When cubic ScCoNiZn (F4̄3m) is calculated with r²SCAN + spin-orbit coupling, the anisotropy constant K is -0.22 MJ/m³ and the MCA energy is -0.073 meV per magnetic atom.
We ran hybrid DFT (HSE06) on an aluminum-on-zinc substitution in wurtzite ZnO (remark: further charges may be stable) and found that its (1+/0) donor level above the valence band is 2.49 eV. In experiments on ZnO (P63mc), the defect level below the conduction band is 65 meV (for Al, donor, Zn site, tentative assignment, temperature-dependent Hall effect).
When Zn₂SnO₄(101) [spinel (111)] on an InGaN₂(100) [wurtzite (11-20)] substrate is calculated with r²SCAN+rVV10, the interface dipole is -0.02 eV.
We ran r²SCAN+rVV10 on Cu2ZnGeTe3S (Cm) and found that its one-dimensional rms displacement of Cu atoms at 0 K is 0.052 Å, its one-dimensional rms displacement of Zn atoms at 0 K is 0.050 Å, its one-dimensional rms displacement of Ge atoms at 0 K is 0.042 Å, its one-dimensional rms displacement of Te atoms at 0 K is 0.039 Å and its one-dimensional rms displacement of S atoms at 0 K is 0.051 Å.
When hexagonal ScHfAu₂Ga₂ (P6̄m2) is calculated with DFT (r2SCAN), the V_zz at the Au nucleus is 22.8 ×10²¹ V/m², the Au quadrupolar asymmetry parameter η_Q is 0.00, the size of the Au NMR quadrupolar coupling C_Q is 302 MHz and the highest ν_NQR(Au) is 151 MHz.
We ran r²SCAN + spin-orbit coupling on holes in monoclinic In₂HfS₃ (P2₁/m) (remark: The undoped crystal's own electrons and holes change the coefficient by 10 μV/K or more up to 10¹⁹ per cm³ at 300 K, up to 10²⁰ at 600 K and up to 10²⁰ at 900 K, and the second set's often at heavier doping and lower temperature too. Those values, of which some even have their sign reversed, hang on the gap, and on giving electrons and holes the same relaxation time. r2SCAN usually makes a gap too narrow. HSE06 gives these bands a gap of 0.11 eV) and found that its S at carrier concentration 1e+19 cm⁻³ and T = 600 K is 4 μV K⁻¹.
We ran DFT (r2SCAN) on cubic Sr₂RuH₆ (Fm3̄m) (at 300 K) and found that its heat-carrier mean free path (median) is 51 nm and its median heat-carrier lifetime is 18 ps.
We ran r²SCAN with HSE06 band edges on a vacant oxygen site in baddeleyite-type NbON (P2₁/c) (in equilibrium with the phases into which the crystal would decompose) (remark: further charges may be stable) and found that its formation energy E_f of the defect with charge +2 for a Fermi level at the top of the valence band is -2.74 eV, its formation energy E_f of the defect with charge +1 for a Fermi level at the top of the valence band is -0.56 eV and its formation energy E_f of the defect with charge 0 for a Fermi level at the top of the valence band is 1.88 eV.
We ran r²SCAN with HSE06 band edges on Al on Zn's site in ZnAl10O16 (R3m) (in the growth that favours it most) and found that its formation energy with the Fermi level at midgap is -0.54 eV.
We ran DFT (r2SCAN) on hexagonal Mg₆PtBi₂ (P6̄2m) and found that its V_zz at the Pt nucleus is 18.5 ×10²¹ V/m², its Pt quadrupolar asymmetry parameter η_Q is 0.00, its V_zz at the Bi nucleus is 4.89 ×10²¹ V/m², its size of the Bi NMR quadrupolar coupling C_Q is 49.9 MHz and its highest ν_NQR(Bi) is 8.32 MHz.
When electrons in ZrTi2N4 (Cmcm) is calculated with r²SCAN + spin-orbit coupling (remark: The undoped crystal's own electrons and holes change the coefficient by 10 μV/K or more up to 10²⁰ per cm³ at 300 K, up to 10²¹ at 600 K and up to 10²¹ at 900 K, and the second set's often at heavier doping and lower temperature too. Those values, of which some even have their sign reversed, hang on the overlap, and on giving electrons and holes the same relaxation time. r2SCAN can close a real gap. HSE06 gives these bands no gap), the S at carrier concentration 1e+20 cm⁻³ and T = 300 K is 1 μV K⁻¹.
When cubic HfCoCuAl (F4̄3m) is calculated with DFT (r2SCAN), the antiferromagnetic ordering temperature is 192 K, the mean-field estimate of the ordering temperature is 237 K, the Curie–Weiss temperature is -218 K, the total magnon bandwidth W_mag is 173 meV, the highest magnon speed is 86 km s⁻¹ and the minimum spin-wave velocity is 62 km s⁻¹.
We ran DFT (r2SCAN) on tetragonal Ti₂Au₂In (P4/mbm) and found that its V_zz at the Au nucleus is -10.8 ×10²¹ V/m² and its Au quadrupolar asymmetry parameter η_Q is 0.00.
When monoclinic YFe₁₁Si (C2/m) is calculated with r²SCAN + spin-orbit coupling, the yttrium orbital moment m_orb for the [1 0 −0.05] spin direction is -0.007 μB, the silicon orbital moment m_orb for the [1 0 −0.05] spin direction is -0.002 μB, the yttrium orbital moment m_orb for the [0.59 0 1] spin direction is -0.004 μB and the silicon orbital moment m_orb for the [0.59 0 1] spin direction is -0.002 μB.
We ran r²SCAN+U on weberite Na₂CuFeF₇ (C2/c) and found that its E_above_hull is 6 meV per atom.
When trigonal SrRhTeO₆ (P312) is calculated with DFT (r2SCAN), the rms displacement of Sr along c at 298 K is 0.075 Å, the square root of the mean-square displacement (MSD) of Sr along an axis normal to c at 298 K is 0.092 Å, the rms displacement of Rh along c at 298 K is 0.075 Å, the square root of the mean-square displacement (MSD) of Rh along an axis normal to c at 298 K is 0.060 Å, the rms displacement of Te along c at 298 K is 0.075 Å and the square root of the mean-square displacement (MSD) of Te along an axis normal to c at 298 K is 0.060 Å.